compound & space group & theory & remark & result \\
\hline
IrAs & P63/mmc & PBEsol & - & average volume per atom 16.4 Å³/atom \\
Se2Te2VW & P3m1 & r2SCAN & doubtful: it includes the strain energy of another functional's geometry & E_form -0.47 eV atom⁻¹ \\
AlTaO4 & I41md & PBEsol & - & E_form -2.99 eV atom⁻¹ \\
Br3Cl3Cs3Lu & R3m & PBE & - & average volume per atom 44.7 Å³/atom \\